Calculated properties

Be2CdZn2S5 (R3m), on the lattice of Be2CdZn2Se5 by r²SCAN (remark: without LO-TO splitting) => ω_max(Γ) 552 cm-1